DFT results

Calculations on Ta5VRhNi in Pmm2, orthorhombic with AM05 (remark: doubtful: it includes the strain energy of another functional's geometry) yield an energy of mixing from V6RhNi and Ta6RhNi in the Pm-3 structure of 24.03 meV/atom.